Simulation summary

compound  space group  functional  remark  mixing enthalpy with respect to I4̄2m CGe₂Si₅ and I4̄2m CGe₂Pb₅ [meV/atom]
CGe₂Pb₃Si₂  Cm  TPSS  doubtful: it includes the strain energy of another functional's geometry  136.4